{"formula": "α-AlF3(01-12) with one added AlF3 unit", "case": "reaction Al* + 3 F* + 2 CF3COOH(g) → AlF(CF3COO)2(g) + 2 HF(g) at the added Al atom (originally bonded to 5 F), 1.92 nm² cell", "xc": "RPBE//r2SCAN+rVV10", "remark": "r2SCAN+rVV10 missed its lab check on which materials etch", "overall energy of reaction per atom etched [eV]": 2.04}